compound  case  functional  remark  result
nonpolar o-phase (Pbcn) HfO$_2$ (110) film with 3 layers of metal ions and vacuum on both sides  indexing cell: 4.9 × 5.7 × 5.2 Å, adsorbates: none  one-shot HSE06 on r²SCAN+rVV10 orbitals and geometries  not checked against measurements  surface energy per unit area (mean of both faces) 1.46 J/m²; E$_{rel}$ (reference: bulk monoclinic P21/c) 660.5 meV per cation; parent-crystal ΔE vs. bulk monoclinic (P21/c) 65.4 meV per cation
freestanding (001)-oriented tetragonal Hf$_{0.5}$Zr$_{0.5}$O$_2$ (P42/nmc) thin film with a thickness of 6 cation layers  2 peroxo-type O adatom(s) per 26 Å² surface cell on each side, layer-by-layer Hf/Zr ordering, indices of the 3.6 × 3.6 × 5.2 Å bulk cell  one-shot HSE06 on r²SCAN+rVV10 orbitals and geometries  not checked against measurements  surface energy per unit area (mean of both faces, relative to the crystal and free O2 at 0 K) 1.95 J/m²; energy with respect to the bulk monoclinic (P21/c) phase and isolated O$_2$ at 0 K 645.7 meV per cation; parent-crystal ΔE vs. bulk monoclinic (P21/c) 125.5 meV per cation; peroxide formation energy per added O, referenced to the clean slab and O$_2$ (negative = exothermic) 0.522 eV; change in ionization potential relative to the bare film (from the bulk VBM, averaged over both surfaces) 1.18 eV